Simulation summary

[r²SCAN+rVV10] trigonal Nb3SeI6Br in P3m1: electron mass (in the ab plane) = 2.2 m_e, electron mass (along c) = 0.76 m_e